Compound, Space group, System, Functional, Remark, Result
Zn3V2O8, Cmce, "neutral Zn vacancy, site 4a at 0 0 0, Zn-rich", r2SCAN, -, defect formation energy 5.91 eV
TiCuGa₂, "P4/mmm, #123", "(001)-oriented surface, outermost layer TiCu, subsurface 2 Ga and, on the other side, outermost layer 2 Ga, subsurface TiCu", r2SCAN, -, averaged surface energy E_surf 2.13 J/m²; average isotropic surface stress (positive = tensile) 1.9 N/m
La2RhAl4Ge2, I4/mmm, "(103) surface, ending in La over Al", r2SCAN, -, tensile surface stress τ averaged over in-plane directions 1.2 N/m
Ag₂HgGeTe₂S₂, "C2, #5", small electron polaron, r2SCAN+rVV10, no self-trapped carrier was found, polaron stabilization energy 0.00 eV